Calculations on RbScH4 (I-4m2) with PBEsol yield a computed minimum direct band gap of 2.115 eV.

With PBEsol, we obtain for ordered Sn<sub>0.1</sub>Si<sub>0.9</sub> (#119) ([001] axis strained uniaxially by -1%) an average transverse strain of 0.295 %.

Calculations on GaBO<sub>2</sub>S (#46) (strained +2.4% in shear between [010] and [001]) with HSE06@PBE yield a computed minimum direct band gap of 3.397 eV.

Calculations on ReMo<sub>2</sub>NbS<sub>8</sub> (#187) (ε<sub>biax</sub> = +0.8% in the (0001) plane) with PBE+D3(BJ) yield a computed E<sub>gap</sub> of 0.0 eV.